Calculated properties

fluorite-type NiSi2, substitutional B on the Si site (B_Si)
functional: PBEsol
remark: not checked against measurements
triply degenerate eigenvalue of the elastic dipole tensor (> 0 for dilatation of the crystal): -8.3 eV

body-centered cubic Mo, substitutional Fe (Fe_Mo)
functional: PBEsol
remark: this method missed its lab check
triply degenerate eigenvalue of the elastic dipole tensor (> 0 for dilatation of the crystal): -6.1 eV

MgO (space group #225), Na interstitial defect (Na_i), in the lowest form on its migration path
functional: HSE06
remark: a rival form or path lies close; not checked against measurements
one third of the trace of the isotropic elastic dipole tensor, Tr(P)/3, in the +1 charge state with the Fermi energy at the valence-band edge (positive if the defect expands the lattice): 21.1 eV

zinc-blende GaP, Mg interstitial defect (Mg_i), in the lowest form on its migration path
functional: HSE06
remark: not checked against measurements
one third of the trace of the isotropic elastic dipole tensor, Tr(P)/3, in the +2 charge state with the Fermi energy at the valence-band edge (positive if the defect expands the lattice): 10.7 eV

3C-SiC (space group #216), substitutional Mo on the Si site (Mo_Si), in its lowest form at each charge
functional: HSE06
remark: not checked against measurements
one third of the trace of the isotropic elastic dipole tensor, Tr(P)/3, in the +2 charge state with the Fermi energy at the valence-band edge (positive if the defect expands the lattice): 7.0 eV

zinc-blende GaAs, La interstitial defect (La_i), in the lowest form on its migration path
functional: HSE06
remark: the same calculation in r2SCAN missed its lab check
one third of the trace of the isotropic elastic dipole tensor, Tr(P)/3, in the +3 charge state with the Fermi energy at the valence-band edge (positive if the defect expands the lattice): 21.4 eV

B1 TiC, substitutional Cl on the C site (Cl_C)
functional: RPBE
remark: not checked against measurements
triply degenerate eigenvalue of the elastic dipole tensor (> 0 for dilatation of the crystal): 16.5 eV

B2 RuAl, substitutional In on the Al site (In_Al)
functional: PBEsol
remark: not checked against measurements
triply degenerate eigenvalue of the elastic dipole tensor (> 0 for dilatation of the crystal): 9.0 eV

face-centered cubic Ir, substitutional Nb (Nb_Ir)
functional: r2SCAN
remark: the same calculation in PBEsol missed its lab check
triply degenerate eigenvalue of the elastic dipole tensor (> 0 for dilatation of the crystal): 6.7 eV

bcc Nb, substitutional Al (Al_Nb)
functional: RPBE
remark: the same calculation in PBEsol missed its lab check
triply degenerate eigenvalue of the elastic dipole tensor (> 0 for dilatation of the crystal): -2.4 eV

rock-salt TiN (space group #225), substitutional S on the N site (S_N)
functional: r2SCAN
remark: not checked against measurements
triply degenerate eigenvalue of the elastic dipole tensor (> 0 for dilatation of the crystal): 20.7 eV

Ta (space group #229), substitutional Sb (Sb_Ta)
functional: r2SCAN
remark: the same calculation in PBEsol missed its lab check
triply degenerate eigenvalue of the elastic dipole tensor (> 0 for dilatation of the crystal): 3.3 eV